Computed values

With DFT-HSE06, we obtain for Rh4Cu2In2BC in I4/mmm (+4.5% shear strain between [110] and [001]) a density of electronic states g(E) within roughly 0.2 eV on either side of the Fermi level of 0.183 states/eV per atom, an E_strain of 2.656 meV per atom and a shear stress of 1.453 GPa.
Calculations on Nb2Co3NiSi4 in P-4m2 with DFT-r2SCAN yield a density of electronic states g(E) within roughly 0.2 eV on either side of the Fermi level of 0.376 states/eV per atom, a spin polarization ratio near the Fermi energy of -16.28 % and a maximum local spin moment of 0.764 μ_B.
With OFR2, we obtain for Sc4PAsBi2 in P2/m (-1% biaxial strain in the (010) plane) a density of electronic states g(E) within roughly 0.2 eV on either side of the Fermi level of 0.233 states/eV per atom, an E_strain of 2.154 meV per atom and an average in-plane normal stress (+ tensile, − compressive) of -1.546 GPa.
Calculations on PuGa in R-3m with DFT-HSE06 (remark: not the ground state) yield a density of electronic states g(E) within roughly 0.2 eV on either side of the Fermi level of 0.483 states/eV per atom, a spin polarization ratio near the Fermi energy of -12.60 % and a maximum local spin moment of 4.414 μ_B.